Calculated properties

Calculations on trigonal InGa4BAs6 (space group No. 156) with GFN1-xTB (tight binding) (remark: without LO-TO splitting) yield a highest phonon wavenumber at q = 0 (without LO–TO splitting) of 592 cm-1.
Calculations on SnGe (space group P-3m1) (at 4 GPa) with r2SCAN+SOC yield a density of states N(E) averaged over approximately E_F ± 0.2 eV of 0.189 states/eV per atom and an average electron speed at the Fermi level of 4.740 10⁵ m/s.